Calculated properties

Task: estimate the GGA-PBEsol result for TaVB4 (space group No. 71) (remark: doubtful: it includes the strain energy of another functional's geometry).
Answer: mixing enthalpy with respect to P6/mmm TaB2 and P6/mmm VB2 11.14 meV/atom